Q: What does GGA-PBEsol give for NbMo<sub>2</sub>Al [#40]?
A: The Voigt–Reuss–Hill shear modulus is 113.0 GPa, the polycrystalline Young's modulus (Hill) is 288.7 GPa and the ν<sub>H</sub> is 0.278.

Q: What does MACE-MPA-0 (machine-learned potential) give for ordered NaTa<sub>0.5</sub>Nb<sub>0.5</sub>O<sub>3</sub> [#146]?
A: The Voigt–Reuss–Hill shear modulus is 57.67 GPa, the polycrystalline Young's modulus (Hill) is 147.4 GPa, the elastic stiffness constant C<sub>11</sub> is 208.4 GPa, the elastic stiffness constant C<sub>12</sub> is 68.79 GPa, the elastic stiffness constant C<sub>13</sub> is 64.19 GPa and the elastic stiffness constant C<sub>33</sub> is 186.8 GPa.

Task: estimate the PET-MAD-S 1.6+D3(BJ) (machine-learned potential) result for ordered Hf<sub>0.5</sub>Ti<sub>0.5</sub>NCl [#11].
Answer: Voigt–Reuss–Hill shear modulus 32.59 GPa, polycrystalline Young's modulus (Hill) 79.41 GPa and ν<sub>H</sub> 0.218

Task: estimate the rigid-ion Morse (force field) result for ordered Ba<sub>0.75</sub>Sr<sub>0.25</sub>ZrO<sub>3</sub> [#6] (remark: doubtful).
Answer: Voigt–Reuss–Hill shear modulus 102.9 GPa, polycrystalline Young's modulus (Hill) 259.5 GPa, highest Γ-point phonon frequency of the simulation cell 942.7 cm-1, mixing enthalpy with respect to Pnma SrZrO<sub>3</sub> and Pnma BaZrO<sub>3</sub> 5.554 meV atom⁻¹, ν<sub>H</sub> 0.261 and v<sub>L</sub> (polycrystal) 7.293 km s⁻¹

Q: What does GGA-PBE give for ordered Mg<sub>0.75</sub>Zn<sub>0.25</sub>O [#215]?
A: The Voigt–Reuss–Hill shear modulus is 45.59 GPa, the polycrystalline Young's modulus (Hill) is 121.1 GPa and the mixing enthalpy with respect to F-43m ZnO and F-43m MgO is -9.989 meV atom⁻¹.

Task: estimate the MACE-MPA-0 (machine-learned potential) result for Cu<sub>2</sub>NiSn [#63].
Answer: Voigt–Reuss–Hill shear modulus 43.63 GPa, polycrystalline Young's modulus (Hill) 117.1 GPa, ν<sub>H</sub> 0.342, v<sub>L</sub> (polycrystal) 4.460 km s⁻¹, transverse wave speed c<sub>T</sub> in a polycrystalline solid 2.186 km s⁻¹ and Debye temperature (elastic) 304.4 K

Q: What does MACE-MPA-0 (machine-learned potential) give for Co3NiSiGe [Pm]?
A: The Voigt–Reuss–Hill shear modulus is 82.95 GPa, the polycrystalline Young's modulus (Hill) is 219.5 GPa, the highest Γ-point phonon frequency of the simulation cell is 355.8 cm-1, the mixing enthalpy with respect to Pm Co<sub>3</sub>NiGe<sub>2</sub> and Pm Co<sub>3</sub>NiSi<sub>2</sub> is 3.917 meV atom⁻¹, the ν<sub>H</sub> is 0.323 and the v<sub>L</sub> (polycrystal) is 6.168 km s⁻¹.

Task: estimate the PET-OMat-S (machine-learned potential) result for MoCoSi [F-43m].
Answer: Voigt–Reuss–Hill shear modulus 66.33 GPa, polycrystalline Young's modulus (Hill) 176.8 GPa, elastic stiffness constant C<sub>11</sub> 268.4 GPa, elastic stiffness constant C<sub>12</sub> 130.9 GPa and elastic stiffness constant C<sub>44</sub> 64.76 GPa